Calculated properties

tetragonal BaZr₄Tc₃Bi in P4/nmm, tetragonal
functional: DFT-r2SCAN
shear modulus G: 37 GPa
Young's modulus: 92 GPa

ZnIn2SnN4 in I-4
functional: r²SCAN+rVV10
shear modulus G: 60 GPa
Young's modulus: 159 GPa